Simulation summary

At the r²SCAN level, intermetallic RhAgSn4 (I4/mcm) shows a formation enthalpy of -0.13 eV per atom.
According to r²SCAN, barium bismuth magnesium oxide (Ba4Bi3MgO12) (Im-3m) has a formation enthalpy of -2.12 eV per atom.
At the r²SCAN level, titanium molybdenum boride (Ti2MoB2) (P4/mbm) shows a formation enthalpy of -0.72 eV per atom.
According to r²SCAN, palladium tin antimonide (Pd12SnSb3) (P4/mmm) has a formation enthalpy of -0.39 eV per atom.
According to r²SCAN, intermetallic V3MnFe (C2/m) has a formation enthalpy of -0.03 eV per atom.
According to r²SCAN, intermetallic LaNi4Ag (P-6m2) has a formation enthalpy of -0.11 eV per atom.
According to r²SCAN, Ga3O3(AsO4) (R3m) has a formation enthalpy of -1.83 eV per atom.
According to r²SCAN+U, Rb2Np(PO4)2 (P-3) has a formation enthalpy of -2.85 eV per atom.
According to r²SCAN+U, yttrium vanadium fluoride (YVF7) (P21/c) has a formation enthalpy of -3.68 eV per atom.
According to r²SCAN, TlOF (Pnma) has a formation enthalpy of -1.40 eV per atom.
At the r²SCAN level, RaTi(AsO4)2 (C2/m) shows a formation enthalpy of -2.27 eV per atom.
According to r²SCAN, intermetallic Sc12AgAl3 (P4/mmm) has a formation enthalpy of -0.20 eV per atom.